DFT results

Hf4SbAsP2 in P-6m2; DFT-r2SCAN; R(450 nm) 46 %; R(550 nm) 44 %; R(633 nm) 47 %; R(650 nm) 49 %
URb₂O₂Se₂ in #12; r²SCAN+rVV10; hole effective mass at 3 degrees from the crystallographic c direction 2.8 m_e; valence-band hole effective mass at an angle of 3° to the reciprocal axis a* 5.4 m_e; mh* along b 5.5 m_e